| formula | space group | system | method | result | experiment |
|---|---|---|---|---|---|
| Al2O3 | P63/mmc | - | DFT (PBEsol) | density 3.722 g/cm³; mean distance to the nearest neighbour 1.869 Å; lattice constant a 3.021 Å; lattice constant c 11.51 Å; mean distance from the Al site to its first shell of neighbours 1.909 Å | density = 3.35 g/cm³ (χ), a = 5.63 Å (χ) |
| KCu2AsO4 | I222, #23 | - | DFT (PBEsol) | density 4.581 g/cm³; mean distance to the nearest neighbour 1.914 Å; lattice constant a 5.256 Å; lattice constant b 5.913 Å; lattice constant c 7.117 Å; mean distance from the Cu site to its 4 nearest neighbours 2.226 Å | - |
| ordered Hf1.5Ti0.5Cu3 | Amm2, #38 | - | DFT (r2SCAN) | density 10.61 g/cm³; mean distance to the nearest neighbour 2.647 Å; lattice constant a 4.506 Å; lattice constant b 4.507 Å; lattice constant c 14.87 Å; mean distance from the Cu site to its 10 nearest neighbours 2.738 Å | - |
| Cu2ZnSnO4 | P-1, #2 | P-1-type ordering | hybrid DFT (HSE06) | density 6.187 g/cm³; mean distance to the nearest neighbour 1.902 Å; lattice constant a 6.365 Å; lattice constant b 7.535 Å; lattice constant c 7.533 Å | - |
| PdSi | F-43m, #216 | - | DFT (r2SCAN) | density 5.649 g/cm³; mean distance to the nearest neighbour 2.342 Å; lattice constant a 5.408 Å; shortest distance from Pd to another atom 2.342 Å | PdSi (MnP type, Pnma): density = 7.62 g/cm³ (X-ray density) |
| Na2ZrSO6 | R-3, #148 | - | DFT (PBEsol) | density 4.327 g/cm³; mean distance to the nearest neighbour 1.862 Å; lattice constant a 5.242 Å; lattice constant c 12.83 Å; mean distance from the S site to its 6 nearest neighbours 1.666 Å | - |
| IrRh2Fe3Pt2 | Fmmm, #69 | - | DFT (PBEsol) | density 14.82 g/cm³; mean distance to the nearest neighbour 2.659 Å; lattice constant a 7.495 Å; lattice constant b 7.547 Å; lattice constant c 7.571 Å; mean distance from the Pt site to its 12 nearest neighbours 2.665 Å | - |
| ordered Ba0.5Sr0.5F | R-3m, #166 | - | DFT (r2SCAN) | density 3.851 g/cm³; mean distance to the nearest neighbour 2.507 Å; lattice constant a 4.442 Å; lattice constant c 19.91 Å; mean distance from the Sr site to its 2 nearest neighbours 2.440 Å | - |
| AlGa2NAs2 | Imm2 | - | DFT (r2SCAN) | density 5.060 g/cm³; mean distance to the nearest neighbour 2.217 Å; lattice constant a 3.703 Å; lattice constant b 3.781 Å; lattice constant c 15.48 Å; mean distance from the Al site to its 2 nearest neighbours 2.016 Å | - |
| PdFeCo6 | Cmmm, #65 | - | DFT (PBEsol) | density 9.626 g/cm³; mean distance to the nearest neighbour 2.451 Å; lattice constant a 5.063 Å; lattice constant b 13.92 Å; lattice constant c 2.525 Å; mean distance from the Pd site to its 12 nearest neighbours 2.565 Å | - |
| V3GaO8 | Cm, #8 | collinear AFM, moments changing sign from one (010) plane to the next | DFT (r2SCAN) | density 4.307 g/cm³; mean distance to the nearest neighbour 1.791 Å | - |
| PdCu4Mg3Zn | Fmm2, #42 | - | DFT (r2SCAN) | density 6.438 g/cm³; mean distance to the nearest neighbour 2.603 Å; lattice constant a 3.717 Å; lattice constant b 11.82 Å; lattice constant c 11.72 Å; mean distance from the Pd site to its 12 nearest neighbours 2.762 Å | - |